Q: What does r2SCAN give for F adatom on fcc Ir(111), one per surface cell (periodic surface cell of 102 Å²)?
A: The average Ir–F bond length between deposited atoms and the substrate is 1.94 Å.